DFT results

At the transition-state theory on r2SCAN+rVV10 level, the etch step (*O)2SiF(OH) + HF(g) + NH3(g) → (*O)SiF2(OH) + *OH + NH3(g) (HF breaking the Si-O back bond, with NH3 as the proton's relay) on amorphous SiO$_2$ surface bearing 4.1 OH per square nanometre (reactant-state bonds at one Si centre: r(Si–F) = 1.59 Å, r(Si–O) = 1.59/1.61/1.63 Å, cell area = 1.45 nm²) (remark: this method missed its lab check on barriers; one patch of a glass that a learned potential made; one site of one small amorphous model; the products lie above the transition state; the reference surface relaxed to a lower form; the surface is metastable, as it has a lower form) shows a lg(k/s⁻¹) at 25 °C, reactant already adsorbed of 4.1, a lg(k/s⁻¹) at 250 °C, reactant already adsorbed of 7.6 and a lg(k/s⁻¹) at 600 °C, reactant already adsorbed of 9.5. At the transition-state theory on rev-vdW-DF2//r2SCAN+rVV10 level, the reaction SiCl4(g) → SiCl3* + Cl* (dissociative adsorption) at two bonded surface atoms (bare Si and bare Si) on otherwise H-covered Si(110) (1.25 nm² cell) (remark: r2SCAN+rVV10 missed its lab check on barriers) shows a common logarithm of the rate constant in s⁻¹ for the adsorbed reactant to cross the barrier at 800 °C of 10.1 and a common logarithm of the rate constant in s⁻¹ for the adsorbed reactant to cross the barrier at 1000 °C of 10.4. According to transition-state theory on RPBE//r2SCAN+rVV10, the reaction SiH2* → SiH* + H* (decomposition of an adsorbed fragment; the group's H moves to a surface Si atom that is bonded to its site) bridging neighbouring atoms of two dimers in one row (Si and Si) on otherwise clean Si(001)-2×1, with one Ge atom just under the site (2.36 nm² cell) (remark: r2SCAN+rVV10 missed its lab check on barriers; a state with two lone dangling bonds may have a lower, spin-polarized form) has a log k (base 10, s⁻¹), 400 °C of 7.7, a log k (base 10, s⁻¹), 600 °C of 8.9, a log k (base 10, s⁻¹), 800 °C of 9.7 and a log k (base 10, s⁻¹), 1000 °C of 10.3.